B3LYP-D4/C-PCM predicts that the second transition state in the aqueous cleavage of the Hf-O bond of Hf(OH)3-OY(OH)2(H2O) (a cluster model of doped or mixed HfO2) by HF with H3O⁺ (3 further explicit waters, etchant at 1 mol/L, its parts already together, a path on which the metal first binds the new group; at this point: H transfer) has a hafnium–oxygen separation along the bond to the leaving group of 2.317 Å and a magnitude of the imaginary wavenumber of 92 cm-1.